With DFT-PBEsol, we obtain for IrMgRuSn (F-43m) a volume of 15.4 Å³/atom.
With M11, we obtain for Au$_{4}$Cl$_{11}$K$_{16}$Te (I4/mmm) a computed gap between filled and empty levels of 5.584 eV and a largest spin moment on one atom of 0.551 μB.
Calculations on the (110) facet of CdO$_{2}$Sn (P2$_{1}$/m) (8.3 Å film) with r2SCAN+D3(BJ)-ATM yield an ionization energy of 4.94 eV.
Calculations on the (001) facet of CsGaHg$_{2}$Te$_{4}$ (I222) (4.7 Å film) with HSEsol yield an electron affinity of 2.91 eV.